DFT results

MoSeTe in P-6m2, bismuth-for-tellurium substitution, 1 in 8 / r²SCAN+D3(BJ) (remark: doubtful: the moment doesn't fit the electron count, so bands are partly filled on this k-mesh) / net spin magnetic moment per cell: 0.750 μB / largest local spin magnetic moment μ_spin: 0.100 μB
actinium oxychloride in P4/nmm / r²SCAN+D3(BJ)-ATM / average ε∞: 3.770 / n_avg (long-wavelength limit, mean over directions): 1.942 / double refraction (ne − no): -0.036
HfSSe in C2/m, two-dimensional (2D) nanosheet, 2 layers / PBE+D3(BJ) / valence band maximum below the vacuum level: 5.7 eV
Na2PtH6 in Fm-3m, (110)-oriented surface, 10.2 Å film / DFT-r2SCAN / separation of the film's two opposite outermost atomic planes: 9.947 Å / shortest interatomic distance d_min: 1.626 Å